First-principles data

O on S's site next to O on S's site in 2H-MoS2 (P63/mmc) (2H polytype, at the measured lattice, charge 0, atom: Mo with 2 O at 2.06 Å and 4 S at 2.40 Å, 2.1 Å from the defect) was studied in HSE06 ΔSCF on r2SCAN geometries (remark: such values missed their lab check, which had only other elements), where its Mo 3d core-level shift (CLS) referenced to the ideal bulk crystal equals 0.50 eV.